La3ScAs5 in P63/mcm, No. 193
functional: r2SCAN meta-GGA
mean Bader basin volume (La): 21.6 Å³
mean Bader basin volume (Sc): 10.7 Å³
mean Bader basin volume (As): 28.2 Å³

Ca2Pd4Ga3Si in P-4m2, No. 115
functional: r2SCAN meta-GGA
elastic constant (C11): 118 GPa
elastic constant (C12): 62.1 GPa
elastic constant (C13): 99.9 GPa
elastic constant (C33): 127 GPa
elastic constant (C44): 33.4 GPa
elastic constant (C66): 10.8 GPa

Zr3NiAs2 in Pnma, No. 62
functional: r2SCAN meta-GGA
electrons per atom (filled shells, Zr 4d): 3.2
band centre from the Fermi level (filled shells, Zr 4d): -2.30 eV
electrons per atom (filled shells, Ni 3d): 8.8
band centre from the Fermi level (filled shells, Ni 3d): -2.49 eV
electrons per atom (filled shells, As 4s): 1.5
band centre from the Fermi level (filled shells, As 4s): -12.19 eV

ThWB4 in Cmmm, No. 65
functional: r2SCAN meta-GGA
resistivity times mean free path along worst axis: 30.9 ×10⁻¹⁶ Ω m²

Sr2IrInN in P4/mmm
functional: r2SCAN meta-GGA
mean Bader basin volume (Sr): 19.1 Å³
mean Bader basin volume (Ir): 29.0 Å³
mean Bader basin volume (In): 37.2 Å³
mean Bader basin volume (N): 12.9 Å³

C10H10F6O in P-1, No. 2
functional: r2SCAN+rVV10
electrons per atom (filled shells, C 2p): 2.6
band centre from the valence band top (filled shells, C 2p): -4.90 eV
electrons per atom (filled shells, H 1s): 0.7
band centre from the valence band top (filled shells, H 1s): -4.44 eV
electrons per atom (filled shells, O 2p): 4.6
band centre from the valence band top (filled shells, O 2p): -3.11 eV

CaCu4Zn4 in I4/m, No. 87
functional: r2SCAN meta-GGA
mean Bader basin volume (Ca): 16.1 Å³
mean Bader basin volume (Cu): 14.6 Å³
mean Bader basin volume (Zn): 18.0 Å³

Cu2GeTe2Se in Imm2, No. 44
functional: r2SCAN+rVV10
elastic constant (C11): 99.9 GPa
elastic constant (C12): 35.8 GPa
elastic constant (C13): 58.3 GPa
elastic constant (C22): 105 GPa
elastic constant (C23): 44.8 GPa
elastic constant (C33): 75.9 GPa